Simulation summary

With r2SCAN meta-GGA, we obtain for Ga4Au5Ni (C2/m) a bandwidth of hyperbolic dispersion of 0.00 eV and an average imaginary part of the interband relative permittivity (800–2500 nm) of 52.
Calculations on TiVS3 (R-3) with r2SCAN shifted to the HSE06 gap yield a no(589 nm) of 2.76 and a refractive index nc at 589 nm of 3.42.
With r2SCAN meta-GGA, we obtain for ZrCuAl (Imma) a m(Zr) of 0.60 Bohr magnetons and a m(Cu) of 0.06 Bohr magnetons.
With r2SCAN meta-GGA, we obtain for K3Hg2CdF9 (P-3m1) a shortest Cd–F bond length of 2.19 angstrom, a shortest Hg–F bond length of 2.25 angstrom and a shortest K–F bond length of 2.90 angstrom.